* (001) tetragonal Hf4TaN4 surface (space group I4/m), film 9.1 angstroms in thickness: SCAN+rVV10 (remark: doubtful: it includes the strain energy of another functional's geometry) γ_surf 2.03 J/m^2
* (100) tetragonal TaW4Mo4 surface (space group I4/mmm), film 14.2 angstroms in thickness: HSE06 hybrid DFT (remark: doubtful: it includes the strain energy of another functional's geometry) γ_surf 4.14 J/m^2
* trigonal TiNi2Si6 (space group P-3m1), neutral Si vacancy (next to 1 Ni, 3 Si and 3 Ti), calculated in a cell of 36 atoms: HSE06 hybrid DFT D(E) averaged from about 0.4 eV below to about 0.4 eV above EF 0.234 states/eV per atom
* triclinic LaMnAl11 (space group P-1), substitutional Hg impurity at the Al site (next to 10 Al), 1 out of 22: optB88-vdW D(E) averaged from about 0.4 eV below to about 0.4 eV above EF 0.472 states/eV per atom
* Cd4ZnSe2Te3 (space group Imm2), (010) surface, 4.4 Å film: DFT (PBEsol) calculated Eg (direct) 1.699 eV
* rhombohedral GeSb2Te4 (space group R3m): r2SCAN+rVV10 calculated widest gap in the density of states around EF 0.272 eV, calculated energy of the lowest unoccupied state relative to the highest occupied state 0.272 eV
* rhombohedral Mg4Ag3 (space group R-3), neutral Mg vacancy (next to 6 Ag and 8 Mg), 28-atom simulation cell, Ag-rich chemical potentials: DFT (PBEsol) (remark: doubtful) formation energy -0.12 eV
* monoclinic ordered PtS0.5Se1.5 (space group Pm), sheet, 2-layer: rVV10 (remark: doubtful) ionization potential 5.52 eV
* monoclinic Ru2O5 (space group C2/c), substitutional N impurity at the O site (site 3 of 3), 1 out of 20: HSE06 hybrid DFT (remark: doubtful: the cell isn't fully relaxed) D(E) averaged from about 0.4 eV below to about 0.4 eV above EF 0.337 states/eV per atom
* A15 V3Sn, substitutional Cr impurity at the Sn site, 1 out of 8: r2SCAN+rVV10 substitution energy 0.77 eV
* tetragonal Ti4Rh5Cu (space group P4/mmm), substitutional Au impurity at the Cu site, 1 out of 4: HSE06 hybrid DFT D(E) averaged from about 0.4 eV below to about 0.4 eV above EF 0.559 states/eV per atom
* ZrNi2Sn (space group P63/mmc), (11-20) surface, 10.6 Å film: r2SCAN+rVV10 γ_surf 2.09 J/m^2
* (110) cubic NiCuAl2 surface (space group Fm-3m), film 4.1 angstroms in thickness: DFT (PBEsol) γ_surf 1.50 J/m^2
* triclinic Mg4Zr3TiO12 (space group P-1): r2SCAN meta-GGA calculated band gap Eg 3.21 eV
* tetragonal Rh3Ag4 (space group I4/mmm): r2SCAN meta-GGA magnetic moment 0.09 Bohr magnetons per atom
* monoclinic MgCd3Zn2O6 (space group Cm), neutral Cd-on-Zn antisite defect (site 1 of 2), vs. pure elements, 24 atoms/cell: DFT (PBEsol) formation energy 1.12 eV
* monoclinic In2Ga2Al3As7 (space group Cm), substitutional Mg impurity at the Al site (site 3 of 3), 1 out of 9: SevenNet-l3i5 (machine-learned potential) substitution energy -0.13 eV
* (11-20) trigonal ordered In0.75Ga0.25As surface (space group P3m1), film 8.4 angstroms in thickness: DFT (PBEsol) γ_surf 0.46 J/m^2
* PtNiCu3 (space group C2), Pd substituting for Ni, 1 in 7: DFT (PBEsol) substitution energy -0.32 eV
* orthorhombic NbTe5 (space group Cmcm), neutral Te-on-Nb antisite defect, calculated in a cell of 36 atoms: rev-vdW-DF2 D(E) averaged from about 0.4 eV below to about 0.4 eV above EF 0.434 states/eV per atom
* (110) NaCl-type BaPo surface, film 10.0 angstroms in thickness: HSE06 hybrid DFT CBM depth below vacuum 2.24 eV
* monoclinic PdAu3Cu2Sn8 (space group Pm): HSE06 hybrid DFT volume per atom 22.3 Å³/atom
* tetragonal ZrNiSi (space group P4/nmm): r2SCAN+rVV10 calculated band gap Eg 0.00 eV
* (11-20) rhombohedral YSiO surface (space group R-3m), film 7.5 angstroms in thickness: MACE-MPA-0 (machine-learned potential) γ_surf 1.06 J/m^2
* ScInS3, sheet: HSE06 hybrid DFT ionization potential 7.10 eV
* h-BN (space group P63/mmc), substitutional Zn impurity at the B site, 1 out of 24: r2SCAN meta-GGA (remark: doubtful: it includes the strain energy of another functional's geometry) substitution energy 6.69 eV
* (101) tetragonal HfTa2Ge2 surface (space group P4/mbm), film 12.5 angstroms in thickness: r2SCAN+SOC D(E) averaged from about 0.2 eV below to about 0.2 eV above EF 0.413 states/eV per atom
* (11-20) trigonal ScCuSe2 surface (space group P3m1), film 11.7 angstroms in thickness: HSE06 hybrid DFT ionization potential 5.51 eV
* trigonal Ta5CdSe12 (space group P31m), well-separated dopants: HSEsol D(E) averaged from about 0.4 eV below to about 0.4 eV above EF 0.397 states/eV per atom
* tetragonal Sc4RhPd3 (space group P4/mmm): r2SCAN meta-GGA D(E) averaged from about 0.2 eV below to about 0.2 eV above EF 0.533 states/eV per atom
* BaOs4Sb12 skutterudite, neutral Xe interstitial defect, vs. pure elements, 34 atoms/cell: MACE-MPA-0 (machine-learned potential) (remark: doubtful: the cell, or its vacuum, may be too small for this result) formation energy 3.33 eV
* orthorhombic Ag3SiTe4 (space group Pmn21): HSE06 hybrid DFT (remark: doubtful: it includes the strain energy of another functional's geometry) E_f -0.13 eV/atom